Compound; System; Method; Remark; Result
loss of one H atom from adsorbed CH3CH2OH to the Ir(111) surface, leaving CH3CH2O* and H*, at a CH2CHCH2 precoverage of 2.9 per nm²; slab area 1.03 × 10⁻¹⁴ cm² per cell; r2SCAN+rVV10//rev-vdW-DF2; "the same calculation in rev-vdW-DF2 missed its lab check on clean surfaces' barriers; the layer rearranges into a higher form than its reference, and a lower one may exist"; reverse barrier referenced to the products adsorbed separately 0.76 eV
adsorbed SiH4 → adsorbed SiH3 + adsorbed H on Co/Si-terminated CoSi(100) bearing 1.3 iPr-amd ligands per nm²; 1.56 nm² cell, iPr-amd: N,N'-diisopropylacetamidinate; r2SCAN+rVV10//rev-vdW-DF2; "the same calculation in rev-vdW-DF2 missed its lab check on clean surfaces' barriers; the saddle has no imaginary mode on a rigid slab; the saddle is mainly another motion than the bond's breaking; the slab's lower magnetic state isn't used"; "reverse barrier referenced to the products adsorbed separately 0.64 eV; ETS − E(gas-phase reactant) -1.28 eV"
loss of one H atom from adsorbed CH3CH2I to the Mo(110) surface, leaving CH2CH2I* and H*, at a (CH3)3CN precoverage of 2.9 per nm²; slab area 1.75 × 10⁻¹⁴ cm² per cell; rev-vdW-DF2; "this method missed its lab check on clean surfaces' barriers; an adsorbed state may be short-lived; the barrier may be too high, as the path starts above the reactants' lowest state; the path may rise further; only an estimate, as no saddle converged; further bonds break past the saddle"; reverse barrier referenced to the products adsorbed separately 0.96 eV
the reaction SiH2I2* → SiHI2* + H* on Si-terminated Mo3Si(110) precovered with 8.9 Cl per nm²; 1.35 nm² cell; r2SCAN+rVV10//rev-vdW-DF2; "the same calculation in rev-vdW-DF2 missed its lab check on clean surfaces' barriers; the surface itself rearranges; the barrier may be too high, as the path starts above the reactants' lowest state; the layer rearranges into a higher form than its reference, and a lower one may exist"; reverse barrier referenced to the products adsorbed separately 1.93 eV
the reaction AlH(CH3)2* → AlH(CH3)* + CH3* on Al/Co-terminated CoAl(110) precovered with 6.6 Cl per nm²; 0.91 nm² cell; r2SCAN+rVV10//rev-vdW-DF2; "the same calculation in rev-vdW-DF2 missed its lab check on clean surfaces' barriers; a bond is so stretched that an adsorbate may be little more than its pieces; an adsorbed state may be short-lived; the barrier may be too high, as the path starts above the reactants' lowest state; the slab's lower magnetic state isn't used; further bonds break past the saddle"; reverse barrier referenced to the products adsorbed separately 0.70 eV
reaction Ti(cyclo[CCHCHCHCH])* → Ti* + cyclo[CCHCHCHCH]* on Al-terminated γ-TiAl(110) precovered with 15.3 Al per nm²; slab area 1.37 × 10⁻¹⁴ cm² per cell; optB88-vdW//rev-vdW-DF2; "the same calculation in rev-vdW-DF2 missed its lab check on clean surfaces' barriers; the barrier may be far too high, as the path may not begin at the reactant's lowest pose; only an estimate, as no saddle converged"; "reverse barrier referenced to the products adsorbed separately 0.15 eV; ΔEa,app (covered − clean), with gas-phase reference states -0.61 eV"
Si3H8* dissociation into SiH3SiH2SiH2* and H* on Si-terminated NiSi2(111) with 15.6 preadsorbed Ni atoms per nm²; slab area 1.15 × 10⁻¹⁴ cm² per cell; RPBE//rev-vdW-DF2; "an adsorbate has partly split; an adsorbed state may be short-lived"; reverse barrier referenced to the products adsorbed separately 0.78 eV
CHC* → C2* + H* on Ru(0001) precovered with 11.8 F/nm²; slab area 1.02 × 10⁻¹⁴ cm² per cell; rev-vdW-DF2; "this method missed its lab check on clean surfaces' barriers; the layer rearranges into a higher form than its reference, and a lower one may exist"; reverse barrier referenced to the products adsorbed separately 0.60 eV